{"compound": "Sr6ScAl(BO3)6", "space_group": "R-3", "method": "r2SCAN meta-GGA", "highest lattice vibrational frequency [1/cm]": 1376, "ω_LO,max at Γ [1/cm]": 1359, "average phonon wavenumber [1/cm]": 489, "Debye characteristic temperature from the first moment of the phonon spectrum [K]": 937, "widest gap in the phonon density of states [1/cm]": 261, "vibrational energy at 0 K [meV/atom]": 90.9}
{"compound": "Na₂MgH₄", "space_group": "I4₁/acd", "method": "r2SCAN meta-GGA", "highest lattice vibrational frequency [1/cm]": 1555}